DFT results

LiNbO3-type MgTiO$_{3}$ (space group R3c, no. 161), Cr$_{\mathrm{Ti}}$, 1 in 8 | MGGAC | calculated electronic gap between occupied and empty levels 0.800 eV
orthorhombic In$_{3}$AlP$_{2}$Sb$_{2}$ (space group Fmm2, no. 42), neutral V$_{\mathrm{Sb}}$, 32-atom cell | optB88-vdW (remark: doubtful: the moment doesn't fit the electron count, so bands are partly filled on this k-mesh) | calculated electronic gap between occupied and empty levels 0.000 eV
monoclinic K$_{2}$Li$_{2}$ThS$_{4}$ (space group C2/m, no. 12), Ca$_{\mathrm{K}}$, 1 in 8 | DD-RSH-CAM | calculated electronic gap between occupied and empty levels 0.000 eV
trigonal InCdTiCl$_{6}$ (space group P312, no. 149), neutral In$_{\mathrm{i}}$, 27-atom cell | HSE06 | calculated electronic gap between occupied and empty levels 0.271 eV | cell spin magnetic moment 4 μ_B | maximum local spin moment 1.524 μ_B
ZrTiGe2Te2 (space group P4mm), Sc substituting for Zr, 1 in 4 | rev-vdW-DF2 | calculated electronic gap between occupied and empty levels 0.000 eV
trigonal MgPb$_{2}$Se$_{3}$ (space group P-3m1, no. 164), I$_{\mathrm{Se}}$ (next to 6 Pb), 1 in 12 | PBEsol | calculated electronic gap between occupied and empty levels 0.000 eV
tetragonal Ge$_{3}$Si$_{4}$ (space group I-4m2, no. 119), neutral V$_{\mathrm{Si}}$ (site 2 of 4), 28-atom cell | HSE06 | calculated electronic gap between occupied and empty levels 0.000 eV
CdHg7Te8 (space group Cm) | r2SCAN+D4 | calculated electronic gap between occupied and empty levels 0.000 eV
SrCaAgBi (space group F-43m) | vdW-DF3-opt1 | calculated electronic gap between occupied and empty levels 0.150 eV
trigonal GaAl$_{5}$As$_{4}$Sb$_{2}$ (space group P3m1, no. 156), neutral V$_{\mathrm{Sb}}$ (site 1 of 2), 48-atom cell | HISS | calculated electronic gap between occupied and empty levels 0.000 eV
tetragonal InAlPAs (space group P-4m2, no. 115), Cd$_{\mathrm{Al}}$, 12.5% Cd | HSE06 | calculated electronic gap between occupied and empty levels 0.000 eV
orthorhombic TlCdZrF$_{7}$ (space group Cmcm, no. 63), Cu$_{\mathrm{Cd}}$, 1 in 4 | PBEsol | calculated electronic gap between occupied and empty levels 0.278 eV
monoclinic ZnIn$_{6}$GeN$_{8}$ (space group Pm, no. 6), neutral Ge$_{\mathrm{In}}$ (site 6 of 6), 32-atom cell | r2SCAN | calculated electronic gap between occupied and empty levels 0.000 eV
cubic Ba$_{2}$IrNiO$_{6}$ (space group Fm-3m, no. 225) | LDA+U (remark: doubtful: the moment doesn't fit the electron count, so bands are partly filled on this k-mesh) | calculated electronic gap between occupied and empty levels 0.000 eV
monoclinic SrTaNO$_{2}$ (space group Pm, no. 6), neutral V$_{\mathrm{Ta}}$ (next to 3 N and 3 O), 30-atom cell | BLYP | calculated electronic gap between occupied and empty levels 0.348 eV
monoclinic CaAl$_{2}$O$_{4}$ (space group P2$_{1}$/m, no. 11), Pt$_{\mathrm{Al}}$ (site 2 of 2), 6.25% Pt | CAM-B3LYP | calculated electronic gap between occupied and empty levels 6.013 eV | cell spin magnetic moment 1 μ_B | maximum local spin moment 0.631 μ_B